Within r2SCAN meta-GGA, an O atom (bonded to 1 In and 3 Zn; 3.36 Å from the defect) at an O vacancy (charge 0; the missing O was bonded to 1 Ga and 3 Zn; nearest metals Ga at 1.6 Å, Zn at 1.8 Å, Zn at 1.8 Å, Zn at 3.1 Å and Ga at 3.4 Å) in amorphous phase of InGaZnO4 (3 K/ps quench) (remark: such values missed their lab check; a learned potential made the glass) is found to have a quadrupole coupling C_Q of ¹⁷O of 3.06 MHz and a field-gradient asymmetry η of 0.33.